First-principles data

Hf₀.₅Zr₀.₅O₂(100) thin-film capacitor (tetragonal P42/nmc phase, Ir(110) electrodes, short-circuited), 8 cation planes thick, ordered alloy, clamped to the polar phase's lattice, pseudocubic indices, fourfold axis in the plane along the polar phase's long axis, fcc Ir strained to fit the film, abrupt single-domain model by PBEsol on r2SCAN+rVV10 geometries (remark: not checked against measurements) → out-of-plane electric field strength in the film 0.0 MV/cm
4H-SiC(0001̄) surface with each topmost C atom terminated by one H atom, etch step (*Si)3CH + CH3(g) → (*Si)3C• + CH4(g) (CH3• taking H), A_cell = 0.98 nm² by HSE06-D3(BJ)//r2SCAN+rVV10 (remark: not checked against measurements; on the hexagonally stacked one of this polytype's two terraces) → energy of adsorption before reaction (negative = favourable) -0.15 eV, reaction energy from separated reactants to separated products -0.30 eV, energy of the adsorbed products relative to the separated reactants -0.46 eV, desorption energy E_des of the volatile product 0.17 eV
corundum (Al₂O₃), defect pair of zinc incorporated on the aluminum sublattice and the aluminum vacancy, charge -2, spin 1, about C1 symmetry, nucleus: Al with 6 O at 1.83 to 1.99 Å, 1.92 Å from the atom with the most spin by HSE06 hybrid DFT (remark: the isotropic part lacks core polarization) → isotropic hyperfine parameter a for ²⁷Al -11.7 MHz, ²⁷Al dipolar hyperfine coupling b (A_∥ = a_iso + 2b) 0.65 MHz
reaction Al(Me-amd)I2* → Al(Me-amd)I* + I* on Al/Cu-terminated θ-CuAl2(101), Me-amd: N,N'-dimethylacetamidinate by RPBE//rev-vdW-DF2 (remark: this method puts whole depositions too far uphill) → Δ_rE for separately adsorbed species -0.27 eV
amorphous SnO2, reaction Sn-O + HBr → Sn-Br + H-O of one molecule with one Sn-O bond, at one 2.06 Å bond picked as typical, with the attacked Sn bonded to 5 O, and the leaving O to 3 Sn at angles of 119° and 131° to the bond by r2SCAN+rVV10 (remark: this method missed its lab check on reaction energies; a learned potential made the glass; other bonds change too; the search is unsure in glasses with a metal; the molecule falls apart with no barrier) → Gibbs energy of reaction Δ_rG (25 °C, all partial pressures 1 bar) 3.50 eV, Gibbs energy of reaction Δ_rG (400 °C, all partial pressures 1 bar) 4.15 eV, Gibbs energy of reaction Δ_rG (900 °C, all partial pressures 1 bar) 4.99 eV
amorphous Ga2O3, Ga atom (with a share of the trapped electrons; neighbours O at 1.88, 1.90 and 1.94 Å; nearest metal Ga at 2.37 Å; 1.02 Å from the defect) at an O vacancy with one H 3.0 Å away (charge -1; as H on metal; the missing O was bonded to 3 Ga; the metals nearest to the vacant site are Ga at 1.0 Å, Ga at 1.8 Å, Ga at 2.5 Å, Ga at 3.0 Å and Ga at 3.2 Å) by r2SCAN meta-GGA (remark: not checked against measurements; a learned potential made the glass; metals trap two of the electrons; includes a lasting rearrangement of the glass; without the cell's charged background, about 0.2 eV higher per unit of positive charge; with the core hole its sign may differ) → initial-state Ga 1s binding energy relative to the average for gallium in the defect-free film -0.07 eV, initial-state contribution to the Ga 1s binding energy shift, referenced to the same atom with no defect present -0.21 eV
HfZrO4 in Pc, Al on Hf's site next to N on O's site, polar orthorhombic phase, Hf and Zr in alternate (001) planes, charge -1, spin 1/2, on the O site with 2 Hf and 1 Zr at a mean 2.11 Å, about C1 symmetry, nucleus: O with 2 Zr at 2.04 to 2.14 Å and 1 Hf at 2.13 Å, 2.89 Å from the atom with the most spin by r2SCAN on HSE06 geometries (remark: this charge is never the stable one) → eQV_zz/h at the ¹⁷O nucleus 1.65 MHz, spin density integrated over the atom's Voronoi cell 0.019 electrons
a shorted capacitor of polar (Pca21) Hf0.5Zr0.5O2 (001) between W(110) electrodes, 8 cation planes thick, ordered alloy, bcc W strained to fit the film, abrupt single-domain model, polarization counted from cubic fluorite, with 1/2 N added for each outermost cation at its top interface, polarized away from the top interface by TASK on r2SCAN+rVV10 geometries (remark: not checked against measurements) → electric field in the film perpendicular to the interfaces (positive in the polarisation direction) 1.8 MV/cm
NiAl (CsCl-type) Σ7(321)[1̄11] STGB with Ti substituted for Ni, solute coverage of 3.26 nm⁻² by LAK + Landauer transport (remark: the same calculation in r2SCAN missed its lab check on pure metals' clean boundaries; may not be converged) → ΔRA relative to the clean boundary 0.289 fΩ m², resistance–area product (RA) 1.08 fΩ m², average electron reflection coefficient 53.0 %, specific Landauer conductance (per unit area) 0.4904 ×10¹⁵ S/m²
amorphous oxide of In and Ga in the atomic ratio 1:2, In atom (with a share of the trapped electrons; neighbours O at 2.10, 2.10 and 2.17 Å; nearest metal Ga at 2.50 Å; 4.76 Å from the defect) at interstitial H (charge -1; as a hydroxyl; nearest metals Ga at 2.3 Å, Ga at 2.4 Å, Ga at 2.6 Å, Ga at 3.0 Å and In at 3.3 Å) by LAK on r2SCAN geometries (remark: such values missed their lab check, which had only other elements; a learned potential made the glass; metals trap two of the electrons, and in HSE06 such forms are almost never as stable as charge +1) → QCC C_Q for In-115 -428 MHz, quadrupole asymmetry parameter η 0.59
reaction Rh(EtCp)(cod)* → Rh(cod)* + (EtCp)* on Rh(111) precovered with 5.7 CO per nm², 1.57 nm² cell, cod: 1,5-cyclooctadiene by harmonic transition-state theory on r2SCAN+rVV10//rev-vdW-DF2 (remark: the same calculation in rev-vdW-DF2 missed its lab check on clean surfaces' barriers; any barrier to entering the layer is left out; the saddle is mainly another motion than the bond's breaking; the slab's lower magnetic state isn't used; may be too fast, as any rise to the separated fragments isn't counted) → log10 of the reactive sticking probability at 300 °C, assuming no blocking by the layer 0.0
o-HfO₂ in No. 29, defect pair of zirconium incorporated on the hafnium sublattice and zirconium incorporated on the hafnium sublattice, charge -1, spin 1/2, about C1 symmetry, nucleus: Zr with 7 O at 2.08 to 2.27 Å, part of the defect and with the most spin by DD-PBE0 on HSE06 geometries (remark: hardly checked against measurements for such a metal; much of the isotropic part may be the PAW potential's error; the isotropic part is numerically unsure by about 3 MHz; the electron may be partly the host's own; the orbital term is left out, and may be large; the isotropic part lacks core polarization) → isotropic ⁹¹Zr HFCC 49.9 MHz
MoS₂, 6 layers, AbA/CaC/BcB/CaC/AbA/BcB stacking, bottom-up stacking notation, uppercase anions by rev-vdW-DF2 (remark: not checked against measurements) → interlayer distance between the facing atomic planes of layers 1 and 2 from the bottom 3.016 Å, interlayer distance between the facing atomic planes of layers 2 and 3 from the bottom 3.015 Å, interlayer distance between the facing atomic planes of layers 3 and 4 from the bottom 3.015 Å, interlayer distance between the facing atomic planes of layers 4 and 5 from the bottom 3.015 Å, interlayer distance between the facing atomic planes of layers 5 and 6 from the bottom 3.016 Å
amorphous oxide of In and Ga in the atomic ratio 2:1, O atom (bonded to 1 In and 2 Ga at 1.88 to 2.12 Å), pristine, quenched model 7 by r2SCAN with semicore states (remark: such values missed their lab check; a learned potential made the glass) → C_Q(¹⁷O) 3.80 MHz
first transition state in the aqueous cleavage of the Zn-O bond of Zn(OH)(H2O)2-OSn(OH)3 (a cluster model of an oxide of In, Ga, Zn or Sn, such as IGZO or ITO) by oxalic acid, 3 further explicit waters, etchant at 1 mol/L, a path on which the metal first binds the new group; at this point: Zn-O forms by ωB97M-V/SMD//B3LYP-D4 → Zn-O WBO (bond to leaving group) 0.15, Zn-O Wiberg bond order (forming bond) 0.04
3C-GaP, rhodium incorporated on the gallium sublattice by HSE06 hybrid DFT (remark: less sure for a partly filled d or f shell) → (+/0) defect level above the top of the valence band 0.40 eV, (+/0) defect level below the bottom of the conduction band 1.86 eV, (0/-) defect level above the top of the valence band 1.23 eV, (0/-) defect level below the bottom of the conduction band 1.03 eV, (-/2-) defect level above the top of the valence band 1.60 eV, (-/2-) defect level below the bottom of the conduction band 0.66 eV